{"compound": "Ca2TiNbO6", "space_group": "P2_1/c, No. 14", "method": "DFT-r2SCAN", "bulk modulus B [GPa]": 184}
{"compound": "ScHf7B8C4", "space_group": "R3m, No. 160", "method": "DFT-r2SCAN", "bulk modulus B [GPa]": 238}
{"compound": "MgRhTe", "space_group": "F-43m, No. 216", "method": "r2SCAN+rVV10", "bulk modulus B [GPa]": 106}
{"compound": "Ti6CrFe14AlSi6", "space_group": "R-3, No. 148", "method": "DFT-r2SCAN", "bulk modulus B [GPa]": 248}
{"compound": "AcHO", "space_group": "R-3m", "method": "DFT-r2SCAN", "bulk modulus B [GPa]": 78}
{"compound": "Ag3PSe4", "space_group": "C2, No. 5", "method": "r2SCAN+rVV10", "bulk modulus B [GPa]": 43}
{"compound": "NdRhSe3", "space_group": "Cmcm, No. 63", "method": "DFT-r2SCAN", "bulk modulus B [GPa]": 95}
{"compound": "PbBi2Se4", "space_group": "R-3m, No. 166", "method": "r2SCAN+rVV10", "bulk modulus B [GPa]": 37}
{"compound": "YbYHf2Si8C3N11", "space_group": "P1, No. 1", "method": "DFT-r2SCAN", "bulk modulus B [GPa]": 200}
{"compound": "BaCo2(AsO4)2", "space_group": "R-3, No. 148", "method": "r2SCAN+U", "bulk modulus B [GPa]": 67}
{"compound": "TlScZr2Se6", "space_group": "R-3, No. 148", "method": "r2SCAN+rVV10", "bulk modulus B [GPa]": 28}
{"compound": "RuSiSe", "space_group": "Pmn2_1, No. 31", "method": "DFT-r2SCAN", "bulk modulus B [GPa]": 151}